DFT results

HSE06 hybrid DFT predicts that a 2D form of Ta2MnF12 has an E_vac − E_CBM of 3.63 eV. optB88-vdW gives La substituting for Sc (La_{Sc}) in orthorhombic perovskite ScYO3 (25% La doping) a calculated widest DOS gap near the Fermi level EF of 4.025 eV and a calculated HOMO-LUMO gap of 4.025 eV. As measured, ScYO3 (phase not stated) has a band gap of 5.8 eV (film, co-sputtered on Ge).